DFT results

HSE06 gives orthorhombic Na₂UO₂(BO₃) (space group Cmcm, orthorhombic) a cell volume per atom of 12.9 Å^3/atom.
r2SCAN gives Ti12Ga3Ge (space group P-6m2) a cell volume per atom of 16.1 Å^3/atom.
r2SCAN predicts that monoclinic cadmium zinc ruthenium oxide Cd₂₄Zn₇RuO₃₂ (space group Cm, monoclinic) has a bulk modulus of 115 GPa.
HSE06 gives orthorhombic GaSb₃O₆ (space group Cmc2₁, orthorhombic) a calculated E_gap of 4.14 eV.
r2SCAN gives the rhombohedral Ca-Au compound Ca₃Au₄(101̄0) surface (space group R3̄, rhombohedral) a specific surface energy of 0.78 J/m^2.
r2SCAN+rVV10 gives tetragonal Ga₄SnSb₂Se (space group I4̄, tetragonal) a cell volume per atom of 27.5 Å^3/atom.
r2SCAN gives the tetragonal yttrium gold telluride Y₅AuTe₄(310) surface (space group I4/m, tetragonal) a WF of 3.17 eV.
r2SCAN gives cubic Gd-Cu-Hg compound GdCu₄Hg (space group F4̄3m, cubic) a crystallographic density D_x of 10.99 g/cm^3, an energy above the lowest-energy combination of other phases of -15 meV/atom, an atomisation energy per atom of 3.57 eV atom⁻¹ and an electronic DOS g(E_F) of 0.44 per eV per atom.